Simulation summary

Task: estimate the MACE-MPA-0+D3(BJ) (machine-learned potential) result for CClSb (I4mm, tetragonal).
Answer: elastic constant C11 24.09 GPa, elastic constant C12 3.72 GPa, elastic constant C13 2.83 GPa, elastic constant C33 28.46 GPa and elastic constant C44 -2.98 GPa